Simulation summary

r2SCAN gives Ag<sub>4</sub>Al (I4/m) a ρ<sub>calc</sub> of 9.08 g/cm3, an E<sub>compound</sub> − E<sub>competing</sub> phases of 36 meV per atom, an atomization energy per atom of 3.04 eV per atom and a N(E<sub>F</sub>) of 0.27 per eV per atom. r2SCAN gives LiCu<sub>2</sub> (Fd-3m) a ρ<sub>calc</sub> of 5.57 g/cm3, an E<sub>compound</sub> − E<sub>competing</sub> phases of -13 meV per atom, an atomization energy per atom of 3.16 eV per atom and a N(E<sub>F</sub>) of 0.32 per eV per atom. r2SCAN+U gives Fe<sub>2</sub>Pt<sub>2</sub>O<sub>7</sub> (C2/c) a ρ<sub>calc</sub> of 8.86 g/cm3 and an E<sub>compound</sub> − E<sub>competing</sub> phases of 70 meV per atom. r2SCAN predicts that TlSbO<sub>2</sub> (Cc) has a ρ<sub>calc</sub> of 6.95 g/cm3, an E<sub>compound</sub> − E<sub>competing</sub> phases of 32 meV per atom and an atomization energy per atom of 3.75 eV per atom. r2SCAN gives Cu9Al3Ge (P-43m) a ρ<sub>calc</sub> of 7.42 g/cm3, an E<sub>compound</sub> − E<sub>competing</sub> phases of 40 meV per atom, an atomization energy per atom of 3.97 eV per atom and a N(E<sub>F</sub>) of 0.18 per eV per atom. r2SCAN+rVV10 gives CuPS (Pnma) a ρ<sub>calc</sub> of 4.10 g/cm3, an E<sub>compound</sub> − E<sub>competing</sub> phases of 4 meV per atom, an atomization energy per atom of 3.88 eV per atom and a N(E<sub>F</sub>) of 0.04 per eV per atom. r2SCAN gives Cu<sub>4</sub>Zn<sub>5</sub>Al (P4/m) a ρ<sub>calc</sub> of 7.90 g/cm3, an atomization energy per atom of 2.77 eV per atom and a N(E<sub>F</sub>) of 0.185 per eV per atom. r2SCAN gives Rb<sub>2</sub>Ru<sub>2</sub>Re<sub>4</sub>Te<sub>11</sub> (C2/c) a ρ<sub>calc</sub> of 7.44 g/cm3, an E<sub>compound</sub> − E<sub>competing</sub> phases of 80 meV per atom and an atomization energy per atom of 4.01 eV per atom.